First-principles data

amorphous Al29Zr4Si3.6Li3.2O60.2 by r2SCAN+rVV10 (remark: a learned potential made the glass; this method failed its lab check; its conductivities tend to be low) -> Allen–Feldman thermal conductivity κAF at T = 100 K 0.514 W/m-K, Allen–Feldman thermal conductivity κAF at T = 150 K 0.794 W/m-K, Allen–Feldman thermal conductivity κAF at T = 200 K 1.01 W/m-K, Allen–Feldman thermal conductivity κAF at T = 250 K 1.17 W/m-K, Allen–Feldman thermal conductivity κAF at T = 400 K 1.43 W/m-K, Allen–Feldman thermal conductivity κAF at T = 500 K 1.52 W/m-K
amorphous Si64Zn14Ca11P11 oxide by r2SCAN (remark: a learned potential made the glass) -> static relative permittivity εr 5.647